At the r2SCAN+rVV10 level, K2MnHf2Te6 (C2/m, monoclinic) shows a VB1–VB2 splitting in the spin channel of the VBM of 0.00 eV.
At the r2SCAN meta-GGA level, Zr3Rh5Si2 (P4/mbm, tetragonal) shows an ε1 at 633 nm of 8.2 and an optical dielectric constant (imaginary part, 633 nm) of 18.
At the r2SCAN meta-GGA level, MgRh2Ge2 (I4/mmm, tetragonal) shows an ε1 at 633 nm of 6.6 and an optical dielectric constant (imaginary part, 633 nm) of 22.
At the r2SCAN meta-GGA level, Au6Sn2Bi (C2/c, monoclinic) shows a number of electrons in occupied 6s states per Bi atom of 1.9, a Bi 6s-band center vs. EF (occupied states) of -10.98 eV, a number of electrons in occupied 6p states per Bi atom of 3.1 and a Bi 6p-band center vs. EF (occupied states) of -3.40 eV.
At the r2SCAN+rVV10 level, BaAg2SiTe2S2 (C2, monoclinic) shows an elastic shear modulus of 13.0 GPa, a Young modulus of 35.1 GPa, a Poisson's ratio of 0.35, a crystal density of 5.35 g/cm^3, a bulk modulus of 34.6 GPa and an A^U of 1.8.
At the r2SCAN meta-GGA level, TaPt (Pmma, orthorhombic) (remark: metallic, and in good metals electrons carry most of the heat) shows an electronic contribution to the thermal conductivity at room temperature (Wiedemann–Franz law) of 33 W m-1 K-1, a ratio of bulk to shear moduli (K/G) of 2.32, a longitudinal wave speed cL of 4.64 km s⁻¹, a vt of 2.43 km s⁻¹, an average sound speed v_avg of 2.71 km s⁻¹, a Debye temperature of 319 K and a theoretical minimum κL of 0.82 W m-1 K-1.
According to r2SCAN meta-GGA, Gd4C2Cl3 (Pnma) has a magnetic moment of 0.00 μB/atom.
According to r2SCAN meta-GGA, Ta2Nb5Co6 (R-3m, rhombohedral) has an average atomic basin volume of tantalum from Bader analysis of 15.7 Å^3, an average atomic basin volume of niobium from Bader analysis of 15.0 Å^3 and an average atomic basin volume of cobalt from Bader analysis of 13.4 Å^3.